Relaxed structures from a DFT study of Y on W's site beside an adatom of H in free-standing monolayer 2H-WS2

They can include metastable forms and reference structures, such as a clean host or a free molecule. Learned potentials proposed many of the starting structures, and made any amorphous part.

A slab (HS72W35Y), relaxed in rev-vdW-DF2:
109
Lattice="19.0394 0 0 -9.5197 16.4886 0 0 0 19" pbc="T T F"
S 0.006 2.079 7.308
S 1.61 4.692 7.346
S -7.716 15.455 7.308
S -4.652 15.537 7.347
S 3.161 1.824 7.379
S 6.353 1.834 7.362
S 9.515 1.833 7.367
S 12.671 1.833 7.37
S 15.842 1.839 7.37
S 4.765 4.585 7.362
S 7.931 4.579 7.366
S 11.096 4.579 7.364
S 14.263 4.59 7.361
S -1.616 4.669 7.353
S 6.345 7.323 7.367
S 9.514 7.32 7.364
S 12.687 7.325 7.363
S -3.18 7.355 7.354
S -0.002 7.371 7.355
S 3.178 7.357 7.362
S -4.741 10.058 7.354
S -1.578 10.081 7.361
S 1.583 10.084 7.365
S 4.742 10.061 7.368
S 7.923 10.057 7.37
S 11.107 10.057 7.361
S -6.285 12.756 7.354
S -3.138 12.802 7.356
S 0.004 12.818 7.365
S 3.147 12.809 7.371
S 6.284 12.757 7.367
S 9.514 12.799 7.371
S 7.718 15.448 7.36
S -1.559 15.563 7.362
S 1.564 15.565 7.368
S 4.67 15.552 7.367
Y 0.002 0 8.844
W 9.519 0 8.947
W 4.755 2.745 8.933
W 7.93 2.747 8.942
W -1.616 2.84 8.922
W 11.093 2.752 8.945
W 14.263 2.758 8.939
W 1.586 2.884 8.919
W -3.198 5.541 8.935
W 3.193 5.537 8.938
W 6.345 5.494 8.942
W 9.515 5.493 8.942
W 12.681 5.497 8.939
W -0.003 5.556 8.933
W -4.76 8.244 8.938
W 4.759 8.243 8.946
W 7.93 8.23 8.945
W 11.101 8.234 8.939
W -1.591 8.261 8.94
W 1.585 8.263 8.944
W -6.32 10.949 8.935
W -3.161 10.981 8.94
W 0.001 10.993 8.946
W 9.52 10.972 8.939
W 7.866 13.632 8.939
W -7.869 13.669 8.923
W -4.709 13.708 8.933
W -1.571 13.73 8.944
W 4.718 13.716 8.95
W -6.229 16.42 8.92
W -3.128 16.486 8.939
W 6.219 16.484 8.939
W 6.319 10.95 8.952
W 3.161 10.983 8.951
W 1.572 13.735 8.951
W 3.123 16.486 8.952
S 3.146 1.816 10.468
S 6.344 1.834 10.514
S 9.512 1.836 10.523
S 12.675 1.843 10.521
S 15.853 1.852 10.496
S 0 2.036 10.5
S 4.76 4.577 10.514
S 7.93 4.578 10.518
S 11.098 4.583 10.52
S 14.268 4.593 10.513
S -1.611 4.654 10.505
S 1.602 4.671 10.515
S 3.175 7.349 10.524
S 6.346 7.319 10.523
S 9.518 7.32 10.52
S 12.688 7.325 10.515
S -3.18 7.35 10.521
S -0.005 7.361 10.522
S -4.745 10.059 10.521
S -1.584 10.078 10.523
S 1.578 10.078 10.529
S 4.74 10.054 10.533
S 7.933 10.055 10.521
S 11.111 10.059 10.513
S -6.295 12.766 10.506
S -3.147 12.803 10.523
S -0.002 12.816 10.529
S 3.147 12.809 10.532
S 6.29 12.757 10.53
S 9.53 12.802 10.497
S -7.757 15.471 10.501
S -4.673 15.54 10.516
S 7.773 15.479 10.536
S -1.568 15.564 10.525
S 1.558 15.566 10.533
S 4.674 15.557 10.53
H 7.147 15.121 11.692

A slab (HS72W35Y, charge -1, net moment 1 μB), relaxed in rev-vdW-DF2:
109
Lattice="19.0394 0 0 -9.5197 16.4886 0 0 0 19" pbc="T T F"
S -0.002 2.054 7.305
S -7.741 15.46 7.305
S 3.16 1.824 7.384
S 6.351 1.831 7.366
S 9.517 1.831 7.373
S 12.678 1.83 7.38
S 15.851 1.835 7.39
S 4.761 4.584 7.366
S 7.931 4.579 7.372
S 11.099 4.578 7.374
S 14.267 4.585 7.375
S -1.611 4.651 7.365
S 1.602 4.67 7.354
S -3.179 7.349 7.365
S 6.344 7.326 7.374
S 9.514 7.323 7.374
S 12.688 7.325 7.373
S -0.003 7.363 7.364
S 3.175 7.354 7.367
S -4.745 10.06 7.365
S -1.58 10.08 7.368
S 1.582 10.083 7.372
S 4.744 10.066 7.376
S 7.924 10.065 7.382
S 11.104 10.063 7.375
S -6.297 12.767 7.365
S -3.145 12.804 7.364
S 0.004 12.817 7.371
S 3.151 12.811 7.379
S 6.294 12.771 7.375
S 9.515 12.809 7.391
S -4.674 15.54 7.353
S 7.743 15.463 7.352
S -1.563 15.561 7.366
S 1.569 15.564 7.375
S 4.687 15.553 7.374
Y 0.017 0.008 8.894
W 4.756 2.746 8.937
W 7.93 2.746 8.945
W -1.617 2.832 8.941
W 1.588 2.862 8.93
W -3.191 5.534 8.946
W -0.003 5.548 8.942
W 3.186 5.533 8.942
W 6.343 5.494 8.946
W 9.514 5.493 8.949
W 12.683 5.497 8.949
W -4.76 8.244 8.948
W 11.102 8.235 8.95
W -1.59 8.259 8.947
W 1.584 8.261 8.949
W -6.322 10.958 8.947
W -3.162 10.982 8.947
W -7.875 13.672 8.942
W -4.717 13.712 8.941
W -1.574 13.73 8.948
W -6.246 16.433 8.93
W -3.135 16.48 8.941
W 11.095 2.749 8.952
W 14.265 2.754 8.953
W 4.756 8.244 8.952
W 7.928 8.234 8.953
W -0.001 10.992 8.951
W 3.16 10.984 8.957
W 6.319 10.959 8.961
W 9.517 10.977 8.954
W 7.866 13.647 8.956
W 1.572 13.733 8.957
W 4.722 13.719 8.959
W -0.002 16.485 8.951
W 3.13 16.482 8.96
W 6.232 16.478 8.955
S 3.153 1.82 10.479
S 6.342 1.831 10.516
S 9.51 1.833 10.526
S 12.675 1.838 10.53
S 15.858 1.851 10.512
S 0.003 2.034 10.543
S -1.606 4.647 10.521
S 4.757 4.577 10.516
S 7.927 4.576 10.522
S 11.098 4.581 10.526
S 14.27 4.591 10.523
S 1.6 4.657 10.522
S -3.178 7.348 10.529
S 3.172 7.345 10.528
S 6.342 7.319 10.527
S 9.516 7.32 10.526
S 12.689 7.326 10.524
S -0.004 7.356 10.528
S -4.745 10.062 10.529
S -1.584 10.078 10.529
S 1.577 10.077 10.534
S 4.739 10.056 10.538
S 7.929 10.058 10.531
S 11.111 10.062 10.524
S -6.298 12.774 10.521
S -3.151 12.807 10.527
S -0.004 12.816 10.533
S 3.146 12.809 10.538
S 6.291 12.764 10.543
S 9.532 12.808 10.514
S -7.756 15.474 10.544
S -4.686 15.546 10.522
S -1.572 15.563 10.527
S 1.559 15.565 10.537
S 4.68 15.556 10.542
S 7.786 15.489 10.556
H 7.133 15.111 11.695

A slab (HS72W35Y, charge -2), relaxed in rev-vdW-DF2:
109
Lattice="19.0394 0 0 -9.5197 16.4886 0 0 0 19" pbc="T T F"
S -0.01 2.045 7.675
S -7.754 15.458 7.676
S 7.743 15.463 7.708
S 3.168 1.829 7.778
S 6.35 1.829 7.771
S 9.518 1.829 7.777
S 12.684 1.83 7.781
S 15.862 1.834 7.795
S -1.606 4.644 7.767
S 1.598 4.644 7.76
S 4.759 4.585 7.771
S 7.931 4.579 7.774
S 11.103 4.579 7.777
S 14.273 4.585 7.778
S -3.174 7.349 7.772
S 3.173 7.349 7.771
S 6.343 7.328 7.777
S 9.517 7.325 7.777
S 12.693 7.328 7.777
S 0 7.357 7.771
S -4.743 10.066 7.772
S -1.578 10.082 7.774
S 1.585 10.085 7.777
S 4.746 10.07 7.779
S 7.927 10.07 7.781
S 11.108 10.068 7.778
S -6.301 12.776 7.768
S -3.148 12.81 7.771
S 0.006 12.82 7.777
S 3.163 12.819 7.786
S 6.31 12.784 7.78
S 9.519 12.82 7.795
S -4.699 15.55 7.76
S -1.568 15.562 7.772
S 1.574 15.564 7.779
S 4.707 15.561 7.78
Y 0.004 0.002 9.269
W 4.758 2.747 9.34
W 7.931 2.746 9.348
W -1.611 2.826 9.339
W 1.598 2.825 9.33
W -0.001 5.537 9.345
W 3.178 5.527 9.346
W 6.344 5.496 9.348
W -7.878 13.68 9.339
W -4.725 13.719 9.346
W -6.274 16.46 9.33
W -3.144 16.477 9.346
W 11.099 2.748 9.353
W 14.271 2.753 9.355
W -3.184 5.531 9.351
W 9.516 5.494 9.35
W 12.688 5.499 9.351
W -4.756 8.246 9.352
W 4.755 8.245 9.354
W 7.93 8.238 9.353
W 11.106 8.239 9.351
W -1.585 8.26 9.353
W 1.586 8.26 9.353
W -6.322 10.966 9.351
W -3.159 10.986 9.353
W 0.002 10.994 9.356
W 3.164 10.988 9.36
W 6.324 10.967 9.361
W 9.519 10.982 9.355
W -1.573 13.733 9.353
W 1.578 13.735 9.36
W 4.737 13.727 9.365
W 7.885 13.673 9.359
W -0.002 16.484 9.354
W 3.141 16.482 9.361
W 6.265 16.481 9.359
S 3.162 1.826 10.89
S 6.343 1.83 10.918
S 9.513 1.832 10.926
S 12.682 1.837 10.93
S 15.863 1.851 10.915
S -1.6 4.635 10.924
S 1.597 4.629 10.921
S 4.756 4.579 10.918
S 7.928 4.577 10.923
S 11.101 4.581 10.926
S 14.274 4.59 10.925
S -3.174 7.346 10.932
S 0 7.35 10.931
S 3.172 7.341 10.931
S 6.343 7.322 10.926
S 9.518 7.323 10.926
S 12.692 7.328 10.926
S -4.744 10.067 10.932
S -1.581 10.08 10.934
S 1.582 10.079 10.936
S 4.745 10.062 10.938
S 7.932 10.064 10.93
S 11.112 10.067 10.925
S -6.305 12.785 10.924
S -3.155 12.814 10.931
S 0 12.819 10.937
S 3.157 12.815 10.941
S 6.308 12.772 10.946
S 9.534 12.812 10.915
S -4.713 15.557 10.922
S -1.577 15.565 10.931
S 1.567 15.567 10.938
S 4.696 15.566 10.946
S -0.005 2.005 10.96
S -7.786 15.482 10.96
S 7.709 15.443 11.068
H 8.937 16.147 11.325
